Task: estimate the r2SCAN result for Hf2WPd (P4/mmm).
Answer: ratio of absorption cross-section to particle volume for a small sphere suspended in water at wavelengths of 400 to 700 nm 14 μm²/μm³ and ratio of absorption cross-section to particle volume for a small sphere suspended in water at wavelengths of 700 to 1350 nm 5.7 μm²/μm³

Q: What does r2SCAN give for the Ba-Au-Zn compound BaAuZn (P6₃/mmc)?
A: The ratio of absorption cross-section to particle volume for a small sphere suspended in water at wavelengths of 400 to 700 nm is 31 μm²/μm³ and the ratio of absorption cross-section to particle volume for a small sphere suspended in water at wavelengths of 700 to 1350 nm is 7.5 μm²/μm³.

Q: What does r2SCAN give for scandium cobalt ruthenium carbide (ScCoRu₂C) (P4/mmm)?
A: The ratio of absorption cross-section to particle volume for a small sphere suspended in water at wavelengths of 400 to 700 nm is 8.8 μm²/μm³ and the ratio of absorption cross-section to particle volume for a small sphere suspended in water at wavelengths of 700 to 1350 nm is 4.3 μm²/μm³.

Q: What does r2SCAN give for zirconium ruthenium gallium silicide (Zr₂Ru₅GaSi₂) (P4/mbm)?
A: The ratio of absorption cross-section to particle volume for a small sphere suspended in water at wavelengths of 400 to 700 nm is 9.0 μm²/μm³ and the ratio of absorption cross-section to particle volume for a small sphere suspended in water at wavelengths of 700 to 1350 nm is 2.7 μm²/μm³.

Q: What does r2SCAN give for strontium magnesium silicide (Sr₂Mg₃Si₄) (C2/m)?
A: The ratio of absorption cross-section to particle volume for a small sphere suspended in water at wavelengths of 400 to 700 nm is 11 μm²/μm³ and the ratio of absorption cross-section to particle volume for a small sphere suspended in water at wavelengths of 700 to 1350 nm is 6.1 μm²/μm³.

Task: estimate the r2SCAN result for niobium antimonide (NbSb) (P2₁3).
Answer: ratio of absorption cross-section to particle volume for a small sphere suspended in water at wavelengths of 400 to 700 nm 12 μm²/μm³ and ratio of absorption cross-section to particle volume for a small sphere suspended in water at wavelengths of 700 to 1350 nm 6.3 μm²/μm³

Task: estimate the r2SCAN result for zirconium titanium nitride (Zr₂Ti₂N₃) (C2/m).
Answer: ratio of absorption cross-section to particle volume for a small sphere suspended in water at wavelengths of 400 to 700 nm 16 μm²/μm³ and ratio of absorption cross-section to particle volume for a small sphere suspended in water at wavelengths of 700 to 1350 nm 6.3 μm²/μm³

Q: What does r2SCAN give for Sc3SeS2 (Immm)?
A: The ratio of absorption cross-section to particle volume for a small sphere suspended in water at wavelengths of 400 to 700 nm is 49 μm²/μm³ and the ratio of absorption cross-section to particle volume for a small sphere suspended in water at wavelengths of 700 to 1350 nm is 5.6 μm²/μm³.

Q: What does r2SCAN give for the Au-Sn-Bi compound Au₂SnBi (Pm)?
A: The ratio of absorption cross-section to particle volume for a small sphere suspended in water at wavelengths of 400 to 700 nm is 11 μm²/μm³ and the ratio of absorption cross-section to particle volume for a small sphere suspended in water at wavelengths of 700 to 1350 nm is 2.1 μm²/μm³.

Q: What does r2SCAN give for Hf2SnSb3 (P-4m2)?
A: The ratio of absorption cross-section to particle volume for a small sphere suspended in water at wavelengths of 400 to 700 nm is 9.3 μm²/μm³ and the ratio of absorption cross-section to particle volume for a small sphere suspended in water at wavelengths of 700 to 1350 nm is 4.7 μm²/μm³.

Q: What does r2SCAN give for UAs (Pm-3m)?
A: The ratio of absorption cross-section to particle volume for a small sphere suspended in water at wavelengths of 400 to 700 nm is 13 μm²/μm³ and the ratio of absorption cross-section to particle volume for a small sphere suspended in water at wavelengths of 700 to 1350 nm is 3.9 μm²/μm³.

Q: What does r2SCAN give for the Mg-Zr-Ni-Cu compound MgZrNiCu (F4̄3m)?
A: The ratio of absorption cross-section to particle volume for a small sphere suspended in water at wavelengths of 400 to 700 nm is 17 μm²/μm³ and the ratio of absorption cross-section to particle volume for a small sphere suspended in water at wavelengths of 700 to 1350 nm is 8.7 μm²/μm³.

Q: What does r2SCAN give for V₄SiC₂S (P6̄m2)?
A: The ratio of absorption cross-section to particle volume for a small sphere suspended in water at wavelengths of 400 to 700 nm is 16 μm²/μm³ and the ratio of absorption cross-section to particle volume for a small sphere suspended in water at wavelengths of 700 to 1350 nm is 4.8 μm²/μm³.

Q: What does r2SCAN give for magnesium nickel boride (Mg₂Ni₆B) (Fm3̄m)?
A: The ratio of absorption cross-section to particle volume for a small sphere suspended in water at wavelengths of 400 to 700 nm is 23 μm²/μm³ and the ratio of absorption cross-section to particle volume for a small sphere suspended in water at wavelengths of 700 to 1350 nm is 3.9 μm²/μm³.

Q: What does r2SCAN give for lithium iridium boride (LiIrB) (Fddd)?
A: The ratio of absorption cross-section to particle volume for a small sphere suspended in water at wavelengths of 400 to 700 nm is 11 μm²/μm³ and the ratio of absorption cross-section to particle volume for a small sphere suspended in water at wavelengths of 700 to 1350 nm is 4.5 μm²/μm³.

Task: estimate the r2SCAN result for the Ca-La-Ni-Sn compound CaLaNi₄Sn₂ (P6̄m2).
Answer: ratio of absorption cross-section to particle volume for a small sphere suspended in water at wavelengths of 400 to 700 nm 25 μm²/μm³ and ratio of absorption cross-section to particle volume for a small sphere suspended in water at wavelengths of 700 to 1350 nm 8.2 μm²/μm³